First-principles data

formula	case	functional	remark	result
fluorinated α-Al2O3(0001), θ(F) = 15.3 nm⁻²	reaction Al(HCOO)2* + F* → Al vacancy + AlF(HCOO)2(g) at a top Al atom (originally bonded to 3 O and 3 F), 1.37 nm² cell	HSE06-D3(BJ)//r²SCAN+rVV10	not checked against measurements	E_des(etch product) 3.22 eV
interstitial O at the Σ5 (210)[001] symmetric tilt grain boundary in L12 Al3Sc	0.89 solute atoms per nm²	RPBE	not checked against measurements	minimum E_seg with respect to an equivalent bulk Al3Sc site (negative if bound) -0.65 eV
amorphous oxide of In and Ga in the atomic ratio 3:1	O atom (bonded to 1 In and 2 Ga; 2.76 Å from the defect) at interstitial H (charge -1; as a hydroxyl; nearest metals Ga at 2.5 Å, Ga at 2.5 Å, In at 2.5 Å, In at 2.6 Å and In at 2.7 Å)	HSE06 on r²SCAN geometries	such values missed their lab check; a learned potential made the glass; metals trap two of the electrons, and in HSE06 such forms are almost never as stable as charge +1	NQCC C_Q for ¹⁷O 5.94 MHz
hexagonal WS2 (2H, P63/mmc) with 6.25% P occupancy of the S site (2.3×10²¹ P atoms/cm³)	bulk layered crystal, periodic array of neutral dopants, at the undoped r2SCAN+rVV10 lattice, no spin-orbit coupling	TASK on r²SCAN+rVV10 geometries	not checked against measurements	energy of the conduction valley at 0.25 of the way from K to H relative to the band edge (undoped host) 0.022 eV; change on doping in the energy of the conduction valley at 0.25 of the way from K to H relative to the band edge 0.034 eV
otherwise clean Si0.75Ge0.25(001)-2×1	reaction H* + H* → H2(g) (recombinative desorption) at the two atoms of one dimer (Si-H and Si-H), 2.41 nm² cell	r²SCAN+rVV10	this method missed its lab check on barriers; one random arrangement of the alloy	Ea 2.46 eV; reverse barrier from the adsorbed products 0.47 eV
cerium-doped Hf0.5Zr0.5O2 in the polar Pca2_1 phase, Ce on 6.25% of cation sites	(111) film at +3% biaxial strain, one quasi-random Hf15Zr15Ce2O64 cell, uniform polarization reversal with the polar and spacer layers swapping roles	HSE06 on r²SCAN+rVV10 geometries	not checked against measurements; may be too low, as this method's own top may lie elsewhere	polarisation switching barrier 8.9 meV per formula unit
baddeleyite-type hafnium oxide	Si_Hf-Al_Hf complex, charge -1, atom: Al with 6 O at 1.85 to 2.01 Å, part of the defect	HSE06 ΔSCF on r²SCAN geometries	such values missed their lab check, which had only other elements	Al 2p binding energy minus that of aluminum substituting for hafnium in charge state -1 -0.20 eV
InGaZnO4 (amorphous, quench rate = 3 K/ps)	O atom (bonded to 1 In, 2 Ga and 1 Zn; 2.18 Å from the defect) at an O vacancy (charge +2; the missing O was bonded to 1 In, 1 Ga and 2 Zn; nearest metals Zn at 1.8 Å, Zn at 1.8 Å, Ga at 2.7 Å, In at 3.0 Å and Zn at 3.0 Å)	DFT (r2SCAN)	not checked against measurements; a learned potential made the glass; includes a lasting rearrangement of the glass; without the cell's charged background, about 0.2 eV higher per unit of positive charge; with the core hole its sign may differ	O 1s BE shift (initial state only) vs. mean O BE of the defect-free film 1.08 eV; O 1s binding energy shift without final-state effects, relative to the same atom in the absence of the defect 0.96 eV